Computed values

Formula  Symmetry  Case  Theory  Remark  Result
GaN  P63mc  interstitial Mg at the threading screw (c-type) dislocation, Burgers vector [0001], line along [0001], lowest core structure found, one defect per 10.4 Å of line  HSE06 on r²SCAN geometries  the same calculation in r2SCAN missed its lab check in Si; the core shifts or is rebuilt, so it depends on the defects' spacing  defect–dislocation interaction energy at E$_F$ = E$_g$/2 above the VBM, attraction counted as positive, charge 0 at the core and +2 in bulk 2.32 eV; defect–dislocation interaction energy at defect charge q = +2, with attraction counted as positive 2.15 eV
Si  Fd-3m  C interstitial at the 90° Shockley partial dislocation, Burgers vector 1/6⟨112⟩, line along ⟨110⟩, glide plane (111), core structure: glide set, with the double-period reconstruction, one defect per 15.4 Å of line  HSE06 on r²SCAN geometries  the same calculation in r2SCAN missed its lab check  E$_b$ to the dislocation (E$_b$ > 0 attractive), E$_F$ − E$_{VBM}$ = 0.09 eV 1.70 eV; E$_b$ to the dislocation (E$_b$ > 0 attractive), E$_F$ − E$_{VBM}$ = 0.97 eV 1.87 eV
Mo  Im-3m  B in an interstitial site at the mixed dislocation with b = (1/2)⟨111⟩ and a 71° angle between line and Burgers vector, b = 1/2⟨111⟩, line direction ⟨111⟩, slip plane (110), defect spacing of 8.1 Å along the line  RPBE on PBEsol geometries  the same calculation in r2SCAN missed its lab check in other metals  defect–dislocation binding energy, positive for attraction 2.13 eV
GaAs  F-43m  silicon on the gallium sublattice at the Ga-core 30° Shockley partial dislocation, Burgers vector 1/6⟨112⟩, line along ⟨110⟩, glide plane (111), core structure: glide set, with its core atoms paired along the line, one defect per 16.0 Å of line  dielectric-dependent r²SCAN hybrid on r²SCAN geometries  the same calculation in r2SCAN missed its lab check in Si; includes the potential of a charged line, which depends on the cell  defect–dislocation interaction energy at defect charge q = +1, with attraction counted as positive 0.67 eV
Ge  Fd-3m  Ge vacancy at the 90° Shockley partial, Burgers vector 1/6⟨112⟩, line along ⟨110⟩, glide plane (111), core structure: glide set, with the double-period reconstruction, one defect per 16.1 Å of line  dielectric-dependent r²SCAN hybrid on r²SCAN geometries  the same calculation in r2SCAN missed its lab check in Si; an electronic state is unsure  defect–dislocation interaction energy at E$_F$ = E$_g$/2 above the VBM, attraction counted as positive, charge -1 at the core and -2 in bulk 1.55 eV
Cu  Fm-3m  Si on Cu's site at the 1/2⟨110⟩ 60° dislocation, Burgers vector 1/2⟨110⟩, line along ⟨110⟩, glide plane (111), one defect per 7.6 Å of line  RPBE on PBEsol geometries  the same calculation in r2SCAN missed its lab check  defect–dislocation binding energy, positive for attraction 0.13 eV
SiC  P6$_3$mc  Si-site Ti impurity at the basal 30° Shockley partial dislocation with C core, 4H polytype, Burgers vector 1/3⟨1-100⟩, line along ⟨11-20⟩, glide plane (0001), core structure: glide set, with its core atoms paired along the line, one defect per 12.3 Å of line  HSE06 on r²SCAN geometries  the same calculation in r2SCAN missed its lab check in Si  defect–dislocation interaction energy at defect charge q = 0, with attraction counted as positive 0.64 eV
AlN  P6$_3$mc  substitutional In on the Al site at a pure-screw threading dislocation (b = c), [0001] Burgers vector, [0001] line, energetically preferred core among those found, defect–defect distance along the line 10.0 Å  r²SCAN  this method missed its lab check in Si  E$_b$ to the dislocation (E$_b$ > 0 attractive), E$_F$ − E$_{VBM}$ = 1.18 eV 2.16 eV; E$_b$ to the dislocation (E$_b$ > 0 attractive), E$_F$ − E$_{VBM}$ = 3.33 eV 2.73 eV
Al  Fm-3m  Ga_Al at the 1/2⟨110⟩ edge dislocation, b = 1/2⟨110⟩, line direction ⟨112⟩, slip plane (111), defect spacing of 9.8 Å along the line  r²SCAN on PBEsol geometries  this method missed its lab check  defect–dislocation binding energy, positive for attraction 0.10 eV